Computed values

| Compound | Symmetry | Case | Theory | Remark | Result |
|---|---|---|---|---|---|
| Au3 In3 Sn2 | No. 25 | (110) facet, d_slab = 7.1 Å | WC | doubtful: it includes the strain energy of another functional's geometry | surface energy γ 0.67 J m-2 |
| Ag1 Bi1 In1 | No. 216 | (110) facet, d_slab = 4.8 Å | LDA | doubtful | vacuum work function 4.45 eV |